amorphous InGaZnO4, O atom (bonded to 1 In, 2 Ga and 1 Zn; 3.36 Å from the defect) at an O vacancy holding one H (charge -1; as H on metal; the missing O was bonded to 1 In, 2 Ga and 1 Zn; nearest metals Ga at 2.0 Å, Zn at 2.0 Å, Ga at 2.2 Å, In at 2.4 Å and Zn at 3.3 Å) | DFT (r2SCAN) (remark: such values missed their lab check; a learned potential made the glass; it may ionize in a larger cell; metals trap two of the electrons, and in HSE06 such forms are almost never as stable as charge +1) | oxygen-17 quadrupolar coupling C_Q -3.21 MHz | electric-field-gradient (EFG) asymmetry η 0.76